First-principles data

When SnCuCa (space group #44) (r2SCAN structure, axes a < c < b) is calculated with r²SCAN + SOC + Boltzmann transport with a constant relaxation time (remark: the same calculation in r2SCAN missed its lab check on Hall coefficients for a constant mean free path; so anisotropic that a polycrystal's value can lie far from the mean), the ordinary Hall coefficient for B ∥ a and ω_cτ ≪ 1 at 295 K (R_H < 0 for electrons) is 3.76 ×10⁻¹⁰ m³/C, the low-field ordinary Hall constant at 295 K for a field applied along the b direction (positive if hole-like) is 13.2 ×10⁻¹⁰ m³/C, the R_H (ordinary, B → 0, B ∥ c, T = 295 K, negative if electron-like) is 5.28 ×10⁻¹⁰ m³/C and the orientationally averaged weak-field ordinary Hall coefficient at 295 K is 7.40 ×10⁻¹⁰ m³/C.
We ran r²SCAN + Boltzmann transport with a constant relaxation time on YPtGe2 (space group Immm) (r2SCAN structure, axes a < b < c) (remark: this method missed its lab check on Hall coefficients for a constant mean free path; so anisotropic that a polycrystal's value can lie far from the mean) and found that its ordinary Hall coefficient for B ∥ a and ω_cτ ≪ 1 at 295 K (R_H < 0 for electrons) is 8.61 ×10⁻¹⁰ m³/C, its low-field ordinary Hall constant at 295 K for a field applied along the b direction (positive if hole-like) is 3.30 ×10⁻¹⁰ m³/C, its R_H (ordinary, B → 0, B ∥ c, T = 295 K, negative if electron-like) is 7.65 ×10⁻¹⁰ m³/C and its orientationally averaged weak-field ordinary Hall coefficient at 295 K is 6.52 ×10⁻¹⁰ m³/C.